DFT results

SCAN+rVV10 predicts that triclinic Pt3STeSe4 (space group P1) has an energy of mixing from Pt3SSe5 and Pt3STe5 in the R3 structure of 11.71 meV/atom. PET-OMat-S (machine-learned potential) gives rhombohedral Pt3STe3Se2 (space group R3) (remark: doubtful: it includes the strain energy of another functional's geometry) an energy of mixing from Pt3SSe5 and Pt3STe5 in the R3 structure of 8.086 meV/atom.